First-principles data

PET-OMat-S (machine-learned potential) run on VMo3N4 (P-3m1), neutral Mo vacancy (site 1 of 2), 32-atom cell, from the pure elements finished: formation energy E_f = 1.20 eV
LAK run on scheelite-type PbWO4 (I41/a) finished: orientationally averaged effective hole mass (harmonic average) = 1.501 m0
r2SCAN meta-GGA run on 4H diamond (carbon), (0001) face, 12.4 Å layer with hydrogen surface passivation finished: E_vac − E_CBM = 0.42 eV
DFT (PBEsol) run on K4Na4AsPCl2 (Pm) finished: formation enthalpy = -0.80 eV atom⁻¹
DFT (PBE) run on beta-Ag2Te (P21/c), (010) surface, 9.1 Å film finished: valence band maximum below the vacuum level = 4.72 eV
HSE06 hybrid DFT run on cesium iodide (Fm-3m), (001) face, 15.3 Å thin film finished: E_vac − E_CBM = 1.25 eV [experiment: CsI (Pm-3m): electron affinity 0.1 eV]
DFT (PBE) run on indium disilicate (C2/m), (110) face, 15.6 Å thin film finished: valence band maximum below the vacuum level = 7.26 eV
DFT (PBE) run on TaNbN2 (P-3m1) finished: a-axis length = 2.929 Å, c = 5.883 Å, crystallographic density Dx = 11.47 g/cm3, average nearest-neighbor distance = 2.232 Å, shortest interatomic distance = 2.222 Å
DFT (PBE) run on Zn3As2P4 (P-43m) finished: atomic volume = 20.9 Å^3/atom
LDA+SOC run on TaWTe4 (P-6m2), Br substituting for Te (next to 3 W), under -3% of biaxial strain in the (0001) plane, 25% Br (remark: doubtful) finished: near-Fermi-level density of states (DOS, window half-width ≈ 0.4 eV) = 0.833 states/eV per atom
HSE06@PBE run on Cd3Se2S (Cmc21), (010) face, 7.4 Å thin film finished: calculated lowest direct band-gap energy E_dir = 2.231 eV
DFT (PBEsol) run on tetragonal yttrium oxyfluoride (P4/nmm), (100) face, 9.5 Å thin film finished: E_vac − E_CBM = 1.22 eV